We ran r2SCAN meta-GGA on Mg(Al)–N(O) in rhombohedral AlLaO3 (charge +2, C1 symmetry, further mode above the host's phonon bands: the 2nd highest of 3, largest on an O with 2 Al and 3 La as neighbours) and found that its harmonic wavenumber is 850 cm-1.
We ran r²SCAN+rVV10 on the band of the Si-O stretch of OH bonded to Si (mixed with the bend of OH bonded to Si; motion of the slab's own bonds; the higher in wavenumber of 2 such; one mode per cell) at the reacting site before the step O-SiHCl2* + H2O → O-SiHCl(OH)* + HCl (earlier: SiHCl3 binds at O-H and loses Cl as HCl) on amorphous SiO2 with 4.1 OH per nm² (1.5 nm² cell) (remark: such values missed their lab check in r2SCAN+rVV10; one small patch, and a learned potential made the glass) and found that its harmonic wavenumber is 1062 cm-1.